DFT results

[CCSD(T)//ωB97X-D3(BJ)] electron-induced dipolar dissociation of gaseous SiF2(OSiH3) into F⁻ and SiF(OSiH3)⁺ (remark: not checked against measurements): 0 K thermochemical limit for the reaction = 10.74 eV
[ωB97X-D3(BJ)] gaseous GeH2(OH)2⁻, doublet, anion of: dihydroxygermane (remark: the ion is at best metastable): length of the shortest bond between central Ge and ligand H = 1.560 Å, maximum Ge–H distance (central atom to ligand) = 1.577 Å, Ge–O distance (center to ligand) = 1.925 Å, angle between two Ge–H bonds = 105 °, minimum bond angle θ(H–Ge–O) = 93 °, θ_max(H–Ge–O) = 102 °